The reaction Hf-O + HBr → Hf-Br + H-O of one molecule with one Hf-O bond in HfSiO<sub>4</sub> glass (at one 2.17 Å bond picked as typical, with the attacked Hf bonded to 6 O, and the leaving O to 3 Hf at angles of 104° and 121° to the bond, in the product) was studied in r2SCAN+rVV10 (remark: a learned potential made the glass; other bonds change too; the molecule falls apart with no barrier), where its distance from the attacked Hf to the leaving O equals 2.69 Å, its distance from the attacked Hf to the molecule's Br equals 2.89 Å, its distance from the molecule's Br to the transferred H equals 2.05 Å and its distance from the leaving O to the transferred H equals 0.99 Å.